Se vacancy with added F near the interface of amorphous HfO2 on monolayer WSe2, interface 1, 1.6 Å deep in the monolayer WSe2 by HISS (remark: one site in one model; one charge is only metastable; includes a wider rearrangement of the stack; its depth differs with its charge; the same calculation in HSE06 missed its lab check) => trap level E_t(0/-1) measured from E_V of the WSe2 monolayer -0.09 eV